Task: estimate the DFT-PBEsol result for layered lithium chromium oxide (R-3m).
Answer: W (frontier d-orbital bandwidth) 1.77 eV, largest hopping integral in the frontier d bands 0.265 eV and frontier d-level spread 0.07 eV